single Cu adatom on Ru(0001) with 0.25 ML Ag substituted into the top layer; PBEsol (remark: the added element's arrangement is assumed); distance to the nearest Ru atom (at its lowest site): 2.49 Å; height above the clean surface's outermost atom (at its lowest site): 1.53 Å; Bader charge (at its lowest site): 0.07 e; magnitude of its Hirshfeld spin moment (at its lowest site): 0.00 μB